{"compound": "Li2MnWO6", "space_group": "R3", "system": "start: r²SCAN", "method": "spin-polarised G0W0@r2SCAN (with PBEsol+U's spin-orbit coupling added)", "band gap by G0W0 from r2SCAN with spin-orbit coupling [eV]": 2.45, "splitting of the conduction edge between the spins by G0W0 from r2SCAN with spin-orbit coupling [eV]": 0.00, "margin from the conduction edge up to the lowest empty d level by G0W0 from r2SCAN with spin-orbit coupling [eV]": 0.00}
{"compound": "SrV₂O₅", "space_group": "#59", "system": "start: r²SCAN", "method": "spin-polarised G0W0@r2SCAN (with r2SCAN+U's spin-orbit coupling added)", "band gap by G0W0 from r2SCAN with spin-orbit coupling [eV]": 2.54, "splitting of the conduction edge between the spins by G0W0 from r2SCAN with spin-orbit coupling [eV]": 0.00, "margin from the conduction edge up to the lowest empty d level by G0W0 from r2SCAN with spin-orbit coupling [eV]": 0.00}
{"compound": "orthorhombic CrVO4", "space_group": "Cmcm", "system": "start: r²SCAN", "method": "spin-polarised G0W0@r2SCAN (with PBEsol+U's spin-orbit coupling added)", "band gap by G0W0 from r2SCAN with spin-orbit coupling [eV]": 3.19, "splitting of the conduction edge between the spins by G0W0 from r2SCAN with spin-orbit coupling [eV]": 0.00, "margin from the conduction edge up to the lowest empty d level by G0W0 from r2SCAN with spin-orbit coupling [eV]": 0.00}
{"compound": "Na₄CuO₃", "space_group": "#9", "system": "start: r²SCAN", "method": "spin-polarised G0W0@r2SCAN (with r2SCAN+U's spin-orbit coupling added)", "band gap by G0W0 from r2SCAN with spin-orbit coupling [eV]": 2.94, "splitting of the conduction edge between the spins by G0W0 from r2SCAN with spin-orbit coupling [eV]": 0.20}